Computed values

r²SCAN run on alpha-GeSe (Pnma) finished: r2SCAN electron-phonon coupling constant λ at a doping of 0.05 holes per atom = 0.483, ω_log (r2SCAN, 0.05 holes/atom) = 9.1 meV, r2SCAN superconducting transition temperature from anisotropic theory with 0.05 holes per atom = 1.0 K, superconducting critical temperature T_c at a hole concentration of 0.05 per atom in r2SCAN = 0.9 K
r²SCAN run on orthorhombic Cu₂ZnSiSe₄ (copper zinc silicon selenide) (#31) finished: r2SCAN electron-phonon coupling constant λ at a doping of 0.05 holes per atom = 0.13, ω_log (r2SCAN, 0.05 holes/atom) = 13.1 meV, r2SCAN superconducting transition temperature from anisotropic theory with 0.05 holes per atom = 0.0 K, superconducting critical temperature T_c at a hole concentration of 0.05 per atom in r2SCAN = 0.0 K
r²SCAN run on tetragonal Sn₂ZnCdSb₄ (#82) finished: r2SCAN electron-phonon coupling constant λ at a doping of 0.05 holes per atom = 0.21, ω_log (r2SCAN, 0.05 holes/atom) = 9.0 meV, r2SCAN superconducting transition temperature from anisotropic theory with 0.05 holes per atom = 0.0 K, superconducting critical temperature T_c at a hole concentration of 0.05 per atom in r2SCAN = 0.0 K
r²SCAN run on CdGaSbTe (R3m) finished: r2SCAN electron-phonon coupling constant λ at a doping of 0.05 holes per atom = 0.253, ω_log (r2SCAN, 0.05 holes/atom) = 10.3 meV, r2SCAN superconducting transition temperature from anisotropic theory with 0.05 holes per atom = 0.0 K, superconducting critical temperature T_c at a hole concentration of 0.05 per atom in r2SCAN = 0.0 K
r²SCAN run on zinc-blende AlAs (F-43m) finished: r2SCAN electron-phonon coupling constant λ at a doping of 0.05 holes per atom = 0.294, ω_log (r2SCAN, 0.05 holes/atom) = 20.2 meV, r2SCAN superconducting transition temperature from anisotropic theory with 0.05 holes per atom = 0.0 K, superconducting critical temperature T_c at a hole concentration of 0.05 per atom in r2SCAN = 0.0 K
r²SCAN run on Cu2BeSnTe4 (I-4) finished: r2SCAN electron-phonon coupling constant λ at a doping of 0.05 holes per atom = 0.145, ω_log (r2SCAN, 0.05 holes/atom) = 11.5 meV, r2SCAN superconducting transition temperature from anisotropic theory with 0.05 holes per atom = 0.0 K, superconducting critical temperature T_c at a hole concentration of 0.05 per atom in r2SCAN = 0.0 K